Computed values

Li4LuLa3O4 (space group I4mm) / AM05 / density of states within about 0.4 eV of the Fermi level 0.515 states/eV per atom
Na6SrF8 (space group R-3) / DFT (PBEsol) / lowest optical phonon at the zone centre (negative if imaginary) 86.52 cm⁻¹ / mean electronic relative permittivity 1.957 / long-wavelength refractive index (mean over directions) 1.399 / birefringence (extraordinary less ordinary index) 0.009